Calculated properties

β-Si3N4 (0001) with surface densities of 6.0 nm⁻² for NH2 and 6.0 nm⁻² for NH, C atom (in C4H12N2Sb; bonded to 3 H and N; one of 4 alike) of the adsorbed product of the step N-H* + Sb(NMe2)3 → N-Sb(NMe2)2* + HNMe2, coverage 0.67 per nm² | PBEsol ΔSCF on r2SCAN+rVV10 geometries (remark: its lab check passed, but had no case like this; the product may have lower forms; less sure, as electrons probably drifted into a level that the hole pulls down) | binding energy Eb of the carbon 1s level with respect to the vacuum level of the surface without adsorbates (calibrated to one measured line): 289.75 eV
clean Mo(110), C atom (in C10H24N3W; bonded to 3 H and C; one of 6 alike) of reacted W(NtBu)2(NMe2)2 (split into C10H24N3W (on Mo) and C2H6N (on Mo)), coverage 0.65 per nm² | RPBE ΔSCF on r2SCAN+rVV10 geometries (remark: its lab check passed, but had no case like this; other products may be lower; the hole is probably overscreened in this small cell; a charge-transfer final state, so the main line may lie higher) | C 1s core-level binding energy relative to EF (calibrated against one experimental peak): 285.41 eV
clean Cu(111), C atom (bonded to 3 H and O; one of 4 alike) of intact adsorbed Sn(OMe)4, coverage 1.14 per nm² | PBEsol ΔSCF on r2SCAN+rVV10 geometries (remark: its lab check passed, but had no case like this; partly dissociated, with a bond stretched by over 18%; the hole is probably overscreened in this small cell; a charge-transfer final state, so the main line may lie higher) | C 1s core-level binding energy relative to EF (calibrated against one experimental peak): 286.21 eV
a-InGaZnO4 (6.9 OH/nm²), C atom (in C12H33HfN4; bonded to 3 H and C; one of 4 alike) of reacted Hf(NEtMe)4 (turned into C12H33HfN4 (with H from the slab, on Ga and O)), coverage 0.43 per nm² | HSE06 ΔSCF on r2SCAN+rVV10 geometries (remark: its lab check passed, but had no case like this; one small patch, and a learned potential made the glass; the surface is metastable, as it has a lower form; other products may be lower) | binding energy Eb of the carbon 1s level with respect to the vacuum level of the surface without adsorbates (calibrated to one measured line): 289.71 eV
β-Ga2O3(010), fluorinated to 2.9 nm⁻² terminal and 8.7 nm⁻² bridging F, C atom (in C3H9Si; bonded to 3 H and Si; one of 3 alike) of reacted SiMe3Cl (split into C3H9Si (on F) and Cl (on Ga)), coverage 0.73 per nm² | HSE06 ΔSCF on r2SCAN+rVV10 geometries (remark: its lab check passed, but had no case like this; the surface is metastable, as it has a lower form; other products may be lower) | binding energy Eb of the carbon 1s level with respect to the vacuum level of the surface without adsorbates (calibrated to one measured line): 290.08 eV
clean Co(0001), C atom (in C5MoO5; bonded to O and Mo, and to 3 Co of the surface) of the adsorbed product of the step Mo(CO)6 → Mo(CO)5* + CO*, coverage 1.19 per nm² | r2SCAN ΔSCF on r2SCAN+rVV10 geometries (remark: its lab check passed, but had no case like this; the product may have lower forms) | C 1s core-level binding energy relative to EF (calibrated against one experimental peak): 285.20 eV
dried a-SiO2 with strained, exposed Si atoms and 1.4 free OH groups per nm², C atom (bonded to 2 H and 2 C; C-C 1.51 to 1.52 Å) of intact adsorbed (benzene)(1,3-cyclohexadiene)ruthenium, coverage 0.69 per nm² | PBEsol ΔSCF on r2SCAN+rVV10 geometries (remark: its lab check passed, but had no case like this; one small patch, and a learned potential made the glass; the surface is metastable, as it has a lower form) | binding energy Eb of the carbon 1s level with respect to the vacuum level of the surface without adsorbates (calibrated to one measured line): 291.36 eV
clean Ta(110), C atom (in C8H13Pt; bonded to H and 2 C, and to 2 Ta of the surface) of reacted Pt(MeCp)Me3 (split into C8H13Pt (on Ta) and CH3 (on Ta)), coverage 0.81 per nm² | RPBE ΔSCF on r2SCAN+rVV10 geometries (remark: its lab check passed, but had no case like this; other products may be lower) | C 1s core-level binding energy relative to EF (calibrated against one experimental peak): 284.08 eV
hydroxylated (1-102) surface of α-Al2O3 with OH coverages of 4.1 nm⁻² (terminal) and 4.1 nm⁻² (bridging), C atom (bonded to 2 O and C, and to O of the surface) of intact adsorbed acetic acid, coverage 0.82 per nm² | PBEsol ΔSCF on r2SCAN+rVV10 geometries (remark: a bond of the surface opens) | binding energy Eb of the carbon 1s level with respect to the vacuum level of the surface without adsorbates (calibrated to one measured line): 294.45 eV
a-HfO2 (6.7 OH/nm²), C atom (bonded to 3 H and N; one of 4 alike) of intact adsorbed SiH2(NMe2)2, coverage 0.84 per nm² | PBEsol ΔSCF on r2SCAN+rVV10 geometries (remark: its lab check passed, but had no case like this; one small patch, and a learned potential made the glass) | binding energy Eb of the carbon 1s level with respect to the vacuum level of the surface without adsorbates (calibrated to one measured line): 290.04 eV
clean Pd(111), C atom (in C6H18N3Si; bonded to 3 H and N; 4.7 Å above the adsorbate-free surface's top heavy atom; one of 5 alike) of reacted SiH(NMe2)3 (split into C6H18N3Si (on Pd) and H (on Pd)), coverage 0.95 per nm² | RPBE ΔSCF on r2SCAN+rVV10 geometries (remark: its lab check passed, but had no case like this; other products may be lower; the hole is probably overscreened in this small cell; a charge-transfer final state, so the main line may lie higher) | C 1s core-level binding energy relative to EF (calibrated against one experimental peak): 286.09 eV
0.25 ML O(hcp)/Ru(0001)-(2×2), C atom (in CH3O; bonded to 3 H and O) of the adsorbed product of the step MeOH → OMe* + H* (MeOH dissociates at a bond to H), coverage 0.99 per nm² | RPBE ΔSCF on r2SCAN+rVV10 geometries (remark: the product may have lower forms) | C 1s core-level binding energy relative to EF (calibrated against one experimental peak): 285.81 eV